crystal	space group	case	theory	remark	result
the reaction Al(CH3)2Cl* → Al(CH3)2* + Cl* on Al/Rh-terminated RhAl(110) precovered with 7.9 CH3 per nm²	-	1.01 nm² cell	r2SCAN+rVV10//rev-vdW-DF2	the same calculation in rev-vdW-DF2 missed its lab check on clean surfaces' barriers; the saddle has no imaginary mode on a rigid slab; the layer rearranges into a higher form than its reference, and a lower one may exist; it binds differently on the clean surface	energy of the transition state less that on the clean surface, both relative to the gas 3.33 eV
cassiterite (tin dioxide)	-	In_Sn defect, N↑ − N↓ equivalent to 1 μB at q = 0 and 0 μB at q = -1	DD-r2SCAN + one-dimensional multiphonon theory with HSE06 coupling	other routes probably dominate; such values missed their lab check badly, and real capture can be far faster	direct multiphonon capture cross-section at 300 K (electron capture at charge 0) 4.3e-24 cm²
H_i near the HfO2/GaN(0001) interface	-	4.6 Å inside the amorphous HfO2 from interface 2, where it meets the N face (000-1) of GaN, charge +1 geometry bonded to 1 O, charge -1 geometry bonded to 3 Hf	TASK	one site in one model; a metastable level in HSE06; the H stays a proton, with its electrons on the stack's own atoms; not converged with the cell's size; the same calculation in HSE06 missed its lab check	transition level above valence band of GaN (0/-1) 1.21 eV
detachment of the C(CH2)CHCHCHCH ring from Rh(cyclo[C(CH2)CHCHCHCH])* on Rh(111), with both the ring and Rh remaining adsorbed	-	-	harmonic transition-state theory on RPBE//rev-vdW-DF2	an adsorbate's ring lies on the surface, and has nearly left its metal; the saddle has no imaginary mode on a rigid slab	log10 of the forward rate constant in s⁻¹ (200 °C) 8.0; log10 of the forward rate constant in s⁻¹ (300 °C) 8.9; log10 of the forward rate constant in s⁻¹ (400 °C) 9.5
amorphous indium gallium zinc oxide with an atomic ratio of In:Ga:Zn = 4:2:3	-	In atom (neighbours O at 2.04, 2.10 and 2.12 Å; nearest metal Ga at 3.12 Å; 1.94 Å from the defect) with the most spin in its sphere at an O vacancy holding one H (charge 0; as H on metal; the missing O was bonded to 2 In and 2 Zn; nearest metals In at 1.9 Å, Zn at 2.2 Å, In at 2.3 Å, Zn at 2.3 Å and In at 3.3 Å)	r2SCAN meta-GGA	a learned potential made the glass; this form is never the stable one in HSE06	net s spin on the atom (in its PAW sphere) 0.112 electrons; net p spin on the atom (in its PAW sphere) 0.083 electrons; net d spin on the atom (in its PAW sphere) 0.003 electrons
second transition state in the aqueous oxidation of the Si-As bond of SiH2(OH)-AsH2 (a cluster model of arsenic-doped silicon) by H2O2 with HCl	-	3 further explicit waters, etchant at 1 mol/L, its parts already together, multistep oxidation; at this point: H transfer	B3LYP-D4/C-PCM	-	Si-As distance (bond to the leaving group) 2.395 Å; magnitude of the imaginary frequency 485 cm-1
bare silicon (001) surface with a 2×1 reconstruction	-	band of the symmetric Si-H stretch of SiH2 bonded to Cl and Ge (one mode per cell) at the reacting site after the step SiH3Cl(g) → SiH2Cl* + H* (at neighbouring atoms of two dimers in one row (bare Si and bare Ge)), 2.4 nm² surface cell	rev-vdW-DF2	the product may have lower forms	harmonic wavenumber 2134 cm-1
niobium trialuminide (NbAl3)	I4/mmm	Au diffusion via vacancies, substitutional on the Al site, paired with V_Al	r2SCAN meta-GGA	not checked against measurements	solute-vacancy binding energy (positive if they attract) -0.15 eV
SiO2(101) (α-cristobalite, 4.9 single silanols/nm²)	-	band of the Mo-O stretch of O bonded to Mo (mixed with the Si-O stretch of O bonded to Mo and Si; the higher in wavenumber of 2 such; one mode per cell) at the reacting site after the step O-MoOCl3* + H → O-MoOCl2* + HCl (earlier: MoOCl4 binds at O-H and loses Cl as HCl), 1.6 nm² surface cell	DFT (PBEsol)	not checked against measurements; the product may have lower forms	infrared intensity (per cell, field normal to the surface) 120 km/mol
a free-standing (100) film of 6 cation layers cut from β (C2/m) Ga2O3	-	indexed on a 12.2 × 3.0 × 5.8 Å cell, 2×1 cell, bare, doped with 1 Sn for Ga and 1 N for O per 35 Å² cell, dopants in the middle layers	r2SCAN+rVV10	not checked against measurements	mean change on doping in the bond vectors of cation layer 1 (counted from the surface, mean of both faces) 0.01 Å; mean change on doping in the bond vectors of cation layer 2 (counted from the surface, mean of both faces) 0.04 Å; mean change on doping in the bond vectors of cation layer 3 (counted from the surface, mean of both faces) 0.06 Å
oxidation of the Ge–Si bond in the SiGe cluster model GeH2F-SiH3 by HO2⁻ in water	-	extra explicit H2O: 3, etchant: 1 mol/L, reaction type: multistep oxidation	ωB97M-V/SMD//B3LYP-D4	this method missed its lab check; the vibrations don't confirm a saddle	Gibbs energy of the second transition state relative to the separated reactants (Si-O forms and Ge-O breaks, 25 °C) 17.5 kJ/mol
normally bonded Si-Si pair near the interface between SiO2 and the (001) face of Si0.75Ge0.25 constrained to the Si in-plane lattice parameter	-	1.5 Å into the Si0.75Ge0.25 from interface 1, total charge 0, reaction: Si-Si + H2O → Si-OH + H-Si	RPBE	one path at one site in one model; a route with other bond changes is lower; HSE06 and r2SCAN have different tops; not checked against measurements	energy of the transition state relative to the neutral site alone and H2O in the gas 3.62 eV